Calculated properties

Compound  Space group  System  Functional  Remark  Specific surface energy [J/m^2]  observed
cubic CmO2  Fm-3m, no. 225  (311) face, 9.7 Å film  r²SCAN  doubtful: it includes the strain energy of another functional's geometry  1.57  -
Na2CrF4  P21/c  (010) surface, 18.7 Å film  r²SCAN  -  0.47  -
Ni4Zn3Ge  I4/mmm  (100) surface, 9.6 Å film  MACE-MPA-0 (machine-learned potential)  -  1.31  -
trigonal RuNi  P3m1, no. 156  (11-20) face, 7.9 Å film  r2SCAN+rVV10  -  3.29  -
tetragonal YAu2  I4/mmm, no. 139  (001) face, 4.5 Å film  HSEsol  doubtful: it includes the strain energy of another functional's geometry  1.35  -
hexagonal SrPdSb  P63/mmc, no. 194  (11-20) face, 4.5 Å film  BEEF-vdW  doubtful: it includes the strain energy of another functional's geometry  0.74  -
orthorhombic WAg  Cmme, no. 67  (100) face, 7.9 Å film  MACE-MPA-0 (machine-learned potential)  -  1.84  -
tetragonal LaRh2P2  P4/nmm, no. 129  (100) face, 12.5 Å film  r²SCAN  -  1.01  -
Pd6Ag2B  Fm-3m  (111) surface, 9.3 Å film  PBEsol  -  1.42  -
Heusler TiCo2Sn  Fm-3m, no. 225  (110) face, 6.4 Å film  PBEsol  -  1.82  -
orthorhombic Cs2PdS2  Immm, no. 71  (010) face, 11.0 Å film  SevenNet-0 (machine-learned potential)  -  0.32  -
orthorhombic Sc3SeS2  Immm, no. 71  (100) face, 3.7 Å film  r²SCAN  -  0.99  -
tetragonal HfTaAg  P4/nmm, no. 129  (001) face, 9.6 Å film  PBEsol  -  3.50  -
hexagonal SrGa5  P6/mmm, no. 191  (11-20) face, 11.4 Å film  r²SCAN  -  0.66  -
orthorhombic Ti6Ru5Ir  Immm, no. 71  (001) face, 6.5 Å film  r2SCAN+SOC  doubtful: it includes the strain energy of another functional's geometry  2.77  -
orthorhombic Ti3W  Cmcm, no. 63  (001) face, 8.8 Å film  HSE12s  doubtful: it includes the strain energy of another functional's geometry  2.13  -
TiTaW2  Imm2  (010) surface, 4.5 Å film  PBEsol  -  2.86  -
monoclinic Pd2Au2Ag3  C2/m, no. 12  (110) face, 3.7 Å film  r²SCAN  -  1.42  -
tetragonal In4SnTe5  I4/mmm, no. 139  (100) face, 8.8 Å film  BEEF-vdW  doubtful: it includes the strain energy of another functional's geometry  0.22  -
tetragonal TiSiO4 (titanium orthosilicate)  P-421m, no. 113  (100) face, 10.9 Å film  PBEsol  -  0.85  -
dhcp iron monohydride  -  (11-20) face, 3.9 Å film  HSE06  doubtful: it includes the strain energy of another functional's geometry  1.51  -
rhombohedral ZnSe (zinc selenide)  R3m, no. 160  (11-20) face, 9.9 Å film  PBEsol  -  0.38  ZnSe (F-43m): surface energy = 0.6 J/m² ((110) face, fracture energy, fracture experiments)
hexagonal Mg3PtAl3Ge2  P-62m, no. 189  (10-10) face, 5.8 Å film  LDA  doubtful: it includes the strain energy of another functional's geometry  1.15  -
orthorhombic TiNi5  Cmmm, no. 65  (010) face, 5.3 Å film  PBEsol  -  2.44  -
wolframite-type zinc molybdate  -  (001) face, 4.9 Å film  r²SCAN  -  0.54  -
orthorhombic Co2Pt6Ni  Fmmm, no. 69  (010) face, 5.6 Å film  r2SCAN+rVV10  doubtful: it includes the strain energy of another functional's geometry  2.07  -
ScNb2B6  P6/mmm  (10-10) surface, 13.9 Å film  HSE06  doubtful: it includes the strain energy of another functional's geometry  3.84  -
orthorhombic TaRh2  Cmcm, no. 63  (001) face, 9.7 Å film  vdW-DF2  doubtful: it includes the strain energy of another functional's geometry  1.83  -
tetragonal NbZnGa  P4/nmm, no. 129  (100) face, 9.2 Å film  rMS-RPBEl  doubtful: it includes the strain energy of another functional's geometry  1.98  -
monoclinic Y2ZnSn  P21/m, no. 11  (010) face, 4.2 Å film  PET-OMat-S (machine-learned potential)  -  1.02  -
trigonal Nb2W3Mo4  P-3m1, no. 164  (11-20) face, 4.5 Å film  r²SCAN  -  2.99  -
monoclinic CoCu3Sn6  P21/c, no. 14  (001) face, 13.7 Å film  HSE06  doubtful: it includes the strain energy of another functional's geometry  0.76  -